First-principles data

Formula & Space group & Theory & Formation energy from the elements [eV/atom] \\
\hline
BaY$_{2}$S$_{4}$ & No. 12 & r2SCAN+rVV10 & -2.42 \\
cubic CsPbBr$_{3}$ & No. 221 & r2SCAN+rVV10 & -1.46 \\
Sr$_{3}$CdBr$_{8}$ & No. 166 & vdW-DF3-opt2 & -1.80 \\
LaBi(BO$_{3}$)$_{2}$ & No. 7 & PBE & -2.44 \\